Computed values

Calculations on orthorhombic TiIn₃ in Imm2 with PBEsol yield an average distance between In and its 12 nearest neighbours of 3.111 angstrom.